Computed values

solid Hf(C14H18Si2)(NEt2)2 (C14H18Si2 has SMILES C[Si]1(C)c2ccc[c-]2[Si](C)(C)c2ccc[c-]21) (molecular crystal, space group P21/c, 4 formula units per primitive cell, hypothetical packing copied from the Zr analogue) was studied in rev-vdW-DF2 (remark: this method missed its lab check on differences between like compounds; this functional's sublimation energies depend on the pseudopotentials), where its static energy of sublimation ΔE_sub, phonons and molecular vibrations excluded equals 147.6 kJ mol⁻¹, its heat of sublimation at 298 K (approximated as static energy − 2RT) equals 142.6 kJ mol⁻¹, its negative of the intermolecular lattice energy equals 155.3 kJ mol⁻¹ and its conformational energy change from the in-crystal to the relaxed gas-phase geometry equals -7.7 kJ mol⁻¹. the sublimation Zn2(C8H18NO)2(Et)2(s) → Zn2(C8H18NO)2(Et)2(g) (C8H18NO has SMILES CC(CN(C)C)C(C)(C)[O-]) (crystal of discrete molecules packed in P21/c, 2 f.u. in the primitive cell) was studied in r2SCAN-D4//rev-vdW-DF2 (remark: the same calculation in rev-vdW-DF2 missed its lab check on differences between like compounds), where its static energy of sublimation ΔE_sub, phonons and molecular vibrations excluded equals 122.1 kJ mol⁻¹, its enthalpy change on sublimation at 298 K equals 118.8 kJ mol⁻¹ and its D4 dispersion contribution to the static sublimation energy equals 86.4 kJ mol⁻¹. Within r2SCAN-D4//rev-vdW-DF2, the sublimation 1/2 Ga2(NEt2)2H4(s) → GaC4H12N(g) (molecular crystal, space group P21/c, 2 formula units per primitive cell, hypothetical packing copied from the Al analogue) (remark: the same calculation in rev-vdW-DF2 missed its lab check on differences between like compounds) is found to have a static energy of sublimation ΔE_sub, phonons and molecular vibrations excluded of 143.0 kJ mol⁻¹ and a heat of sublimation at 298 K (approximated as static energy − 2RT) of 138.0 kJ mol⁻¹. the Ga(C2H7N)H3 crystal (C2H7N: SMILES CNC) (crystal of discrete molecules packed in C2/c, 4 f.u. in the primitive cell) was studied in r2SCAN+rVV10//rev-vdW-DF2 (remark: the same calculation in rev-vdW-DF2 missed its lab check on differences between like compounds), where its static energy of sublimation ΔE_sub, phonons and molecular vibrations excluded equals 77.0 kJ mol⁻¹ and its enthalpy change on sublimation at 298 K equals 72.3 kJ mol⁻¹. solid Mo(C5H4tBu)2H2 (crystal of discrete molecules packed in P-1, 2 f.u. in the primitive cell) was studied in PBE0-D4//rev-vdW-DF2 (remark: the same calculation in rev-vdW-DF2 missed its lab check on differences between like compounds), where its static energy of sublimation ΔE_sub, phonons and molecular vibrations excluded equals 103.5 kJ mol⁻¹, its heat of sublimation at 298 K (approximated as static energy − 2RT) equals 98.6 kJ mol⁻¹ and its D4 dispersion contribution to the static sublimation energy equals 117.8 kJ mol⁻¹. solid Ir(hfac)3 (hypothetical molecular crystal isostructural with its chromium counterpart, space group P21/c, 4 formula units per primitive cell) was studied in r2SCAN-D4//rev-vdW-DF2 (remark: the same calculation in rev-vdW-DF2 missed its lab check on differences between like compounds), where its static energy of sublimation ΔE_sub, phonons and molecular vibrations excluded equals 125.0 kJ mol⁻¹, its heat of sublimation at 298 K (approximated as static energy − 2RT) equals 120.0 kJ mol⁻¹ and its D4 dispersion contribution to the static sublimation energy equals 79.6 kJ mol⁻¹. Within rev-vdW-DF2, the sublimation Rh2(C5HF6N2)4(MeCN)2(s) → Rh2(C5HF6N2)4(MeCN)2(g) (C5HF6N2 has SMILES FC(F)(F)c1cc(C(F)(F)F)[n-]n1) (molecular crystal, space group P-1, 1 formula unit per primitive cell) (remark: this method missed its lab check on differences between like compounds; this functional's sublimation energies depend on the pseudopotentials) is found to have a static energy of sublimation ΔE_sub, phonons and molecular vibrations excluded of 160.8 kJ mol⁻¹, a heat of sublimation at 298 K (approximated as static energy − 2RT) of 155.8 kJ mol⁻¹, a negative of the intermolecular lattice energy of 168.8 kJ mol⁻¹ and a conformational energy change from the in-crystal to the relaxed gas-phase geometry of -8.0 kJ mol⁻¹. Within PBE0-D4//rev-vdW-DF2, the sublimation 1/2 Rh2(C3H3N2)2(CO)4(s) → RhC5H3N2O2(g) (C3H3N2 has SMILES c1cn[n-]c1) (molecular crystal, space group Pnma, 4 formula units per primitive cell) (remark: the same calculation in rev-vdW-DF2 missed its lab check on differences between like compounds) is found to have a static energy of sublimation ΔE_sub, phonons and molecular vibrations excluded of 179.0 kJ mol⁻¹ and a heat of sublimation at 298 K (approximated as static energy − 2RT) of 174.1 kJ mol⁻¹. solid Ga(dmap)2(Me) (molecular crystal, space group P-1, 2 formula units per primitive cell) was studied in PBE0-D4//rev-vdW-DF2 (remark: the same calculation in rev-vdW-DF2 missed its lab check on differences between like compounds), where its static energy of sublimation ΔE_sub, phonons and molecular vibrations excluded equals 95.7 kJ mol⁻¹, its enthalpy change on sublimation at 298 K equals 90.8 kJ mol⁻¹ and its D4 dispersion contribution to the static sublimation energy equals 100.3 kJ mol⁻¹. solid Ti(C10H18P3)2 (C10H18P3 has SMILES CC(C)(C)c1p[p-]c(C(C)(C)C)p1) (molecular crystal, space group C2221, 2 formula units per primitive cell, an ordered model of a disordered crystal) was studied in r2SCAN-D4//rev-vdW-DF2 (remark: the same calculation in rev-vdW-DF2 missed its lab check on differences between like compounds), where its static energy of sublimation ΔE_sub, phonons and molecular vibrations excluded equals 130.5 kJ mol⁻¹, its heat of sublimation at 298 K (approximated as static energy − 2RT) equals 125.5 kJ mol⁻¹ and its D4 dispersion contribution to the static sublimation energy equals 100.0 kJ mol⁻¹. Within r2SCAN-D4//rev-vdW-DF2, solid Sc(C5HMe4)2(BH4) (C5HMe4 has SMILES Cc1c(C)c(C)[cH-]c1C) (crystal of discrete molecules packed in P21/c, 4 f.u. in the primitive cell) (remark: the same calculation in rev-vdW-DF2 missed its lab check on differences between like compounds) is found to have a static energy of sublimation ΔE_sub, phonons and molecular vibrations excluded of 115.0 kJ mol⁻¹, a heat of sublimation at 298 K (approximated as static energy − 2RT) of 110.0 kJ mol⁻¹ and a D4 dispersion contribution to the static sublimation energy of 73.9 kJ mol⁻¹. Within r2SCAN+rVV10//rev-vdW-DF2, solid Ti2(C4H10Se2)Cl8 (C4H10Se2 has SMILES CC[Se][Se]CC) (molecular solid, SG P3121, 3 f.u./primitive cell) (remark: the same calculation in rev-vdW-DF2 missed its lab check on differences between like compounds) is found to have a static energy of sublimation ΔE_sub, phonons and molecular vibrations excluded of 138.5 kJ mol⁻¹ and an enthalpy change on sublimation at 298 K of 134.3 kJ mol⁻¹. Within PBE0-D4//rev-vdW-DF2, crystalline Zr(C12H22N2Si2)2 (crystal of discrete molecules packed in C2/c, 2 f.u. in the primitive cell) (remark: the same calculation in rev-vdW-DF2 missed its lab check on differences between like compounds) is found to have a static energy of sublimation ΔE_sub, phonons and molecular vibrations excluded of 152.6 kJ mol⁻¹, a heat of sublimation at 298 K (approximated as static energy − 2RT) of 147.7 kJ mol⁻¹ and a D4 dispersion contribution to the static sublimation energy of 165.9 kJ mol⁻¹. Within r2SCAN+rVV10//rev-vdW-DF2, solid Co(C8H12P)(C8H12) (C8H12P has SMILES Cc1[p-]c(C)c(C)c1C, C8H12 has SMILES CC1=C(C)C(C)=C1C) (molecular crystal, space group P21/c, 4 formula units per primitive cell) (remark: the same calculation in rev-vdW-DF2 missed its lab check on differences between like compounds) is found to have a static energy of sublimation ΔE_sub, phonons and molecular vibrations excluded of 114.2 kJ mol⁻¹ and a heat of sublimation at 298 K (approximated as static energy − 2RT) of 109.2 kJ mol⁻¹. Within r2SCAN+rVV10//rev-vdW-DF2, the sublimation 1/2 Al2(tBu)4(CH5N2)2(s) → AlC9H23N2(g) (CH5N2 has SMILES C[N-]N) (ordered model of a disordered molecular solid, P21/c symmetry, primitive-cell Z = 2) (remark: the same calculation in rev-vdW-DF2 missed its lab check on differences between like compounds) is found to have a static energy of sublimation ΔE_sub, phonons and molecular vibrations excluded of 173.2 kJ mol⁻¹ and a heat of sublimation at 298 K (approximated as static energy − 2RT) of 168.3 kJ mol⁻¹. Ta4F20 sublimation to TaF5 vapor (per 1/4 mol of Ta4F20) (molecular solid, space group: C2/m, formula units per primitive cell: 1) was studied in r2SCAN-D4//rev-vdW-DF2 (remark: the same calculation in rev-vdW-DF2 missed its lab check on differences between like compounds), where its static energy of sublimation ΔE_sub, phonons and molecular vibrations excluded equals 105.6 kJ mol⁻¹ and its enthalpy change on sublimation at 298 K equals 100.9 kJ mol⁻¹. the sublimation CrO2F2(s) → CrO2F2(g) (layered structure, space group P21/c, 4 formula units per primitive cell) was studied in r2SCAN-D4//rev-vdW-DF2 (remark: the same calculation in rev-vdW-DF2 missed its lab check on differences between like compounds; the volume may be wrong, to judge by measurements; the crystal's bond lengths may be wrong, to judge by measurements), where its static energy of sublimation ΔE_sub, phonons and molecular vibrations excluded equals 39.0 kJ mol⁻¹, its enthalpy change on sublimation at 298 K equals 34.0 kJ mol⁻¹ and its D4 dispersion contribution to the static sublimation energy equals 22.3 kJ mol⁻¹. crystalline Re(C5H5)(CO)3 (hypothetical molecular crystal isostructural with its manganese counterpart, space group P21/c, 4 formula units per primitive cell) was studied in PBE0-D4//rev-vdW-DF2 (remark: the same calculation in rev-vdW-DF2 missed its lab check on differences between like compounds), where its static energy of sublimation ΔE_sub, phonons and molecular vibrations excluded equals 87.9 kJ mol⁻¹, its enthalpy change on sublimation at 298 K equals 81.4 kJ mol⁻¹ and its D4 dispersion contribution to the static sublimation energy equals 81.6 kJ mol⁻¹. Within r2SCAN+rVV10//rev-vdW-DF2, the sublimation 1/2 Al2(NMe2)4(Me)2(s) → AlC5H15N2(g) (hypothetical molecular solid isotypic with the gallium analogue, ordered approximant of a disordered crystal, P21/c, Z(primitive) = 4) (remark: the same calculation in rev-vdW-DF2 missed its lab check on differences between like compounds) is found to have a static energy of sublimation ΔE_sub, phonons and molecular vibrations excluded of 168.2 kJ mol⁻¹ and a heat of sublimation at 298 K (approximated as static energy − 2RT) of 163.2 kJ mol⁻¹. solid In(C5H15N2Si)3 (C5H15N2Si has SMILES CN(C)[N-][Si](C)(C)C) (molecular crystal, space group P-1, 4 formula units per primitive cell) was studied in rev-vdW-DF2 (remark: this method missed its lab check on differences between like compounds; this functional's sublimation energies depend on the pseudopotentials), where its static energy of sublimation ΔE_sub, phonons and molecular vibrations excluded equals 131.3 kJ mol⁻¹, its heat of sublimation at 298 K (approximated as static energy − 2RT) equals 126.3 kJ mol⁻¹, its negative of the intermolecular lattice energy equals 137.4 kJ mol⁻¹ and its conformational energy change from the in-crystal to the relaxed gas-phase geometry equals -6.0 kJ mol⁻¹. Within r2SCAN-D4//rev-vdW-DF2, the sublimation Zn2(C6H10NS2)4(s) → Zn2(C6H10NS2)4(g) (C6H10NS2 has SMILES S=C([S-])N1CCCCC1) (molecular solid, space group: P-1, formula units per primitive cell: 1) (remark: the same calculation in rev-vdW-DF2 missed its lab check on differences between like compounds) is found to have a static energy of sublimation ΔE_sub, phonons and molecular vibrations excluded of 243.9 kJ mol⁻¹, a heat of sublimation at 298 K (approximated as static energy − 2RT) of 238.9 kJ mol⁻¹ and a D4 dispersion contribution to the static sublimation energy of 149.2 kJ mol⁻¹. Within rev-vdW-DF2, solid Hf(C5H5)3 (molecular crystal, space group P63/m, 2 formula units per primitive cell) (remark: this method missed its lab check on differences between like compounds; this functional's sublimation energies depend on the pseudopotentials) is found to have a static energy of sublimation ΔE_sub, phonons and molecular vibrations excluded of 126.7 kJ mol⁻¹, a heat of sublimation at 298 K (approximated as static energy − 2RT) of 121.7 kJ mol⁻¹, a negative of the intermolecular lattice energy of 127.7 kJ mol⁻¹ and a conformational energy change from the in-crystal to the relaxed gas-phase geometry of -1.0 kJ mol⁻¹. Within r2SCAN-D4//rev-vdW-DF2, solid Ti(C8H9)(C7H7) (C8H9 has SMILES C=CCc1ccc[cH-]1, C7H7 has SMILES C1=CC=C[CH-]C=C1) (hypothetical molecular solid isotypic with the zirconium analogue, ordered approximant of a disordered crystal, P21/c, Z(primitive) = 4) (remark: the same calculation in rev-vdW-DF2 missed its lab check on differences between like compounds) is found to have a static energy of sublimation ΔE_sub, phonons and molecular vibrations excluded of 99.9 kJ mol⁻¹, a heat of sublimation at 298 K (approximated as static energy − 2RT) of 94.9 kJ mol⁻¹ and a D4 dispersion contribution to the static sublimation energy of 61.5 kJ mol⁻¹. the sublimation Al2(C5H9O2)2(Et)4(s) → Al2(C5H9O2)2(Et)4(g) (C5H9O2 has SMILES [O-]CC1CCCO1) (crystal of discrete molecules packed in P21/c, 4 f.u. in the primitive cell) was studied in rev-vdW-DF2 (remark: this method missed its lab check on differences between like compounds; this functional's sublimation energies depend on the pseudopotentials), where its static energy of sublimation ΔE_sub, phonons and molecular vibrations excluded equals 152.4 kJ mol⁻¹, its heat of sublimation at 298 K (approximated as static energy − 2RT) equals 147.5 kJ mol⁻¹, its negative of the intermolecular lattice energy equals 164.6 kJ mol⁻¹ and its conformational energy change from the in-crystal to the relaxed gas-phase geometry equals -12.1 kJ mol⁻¹.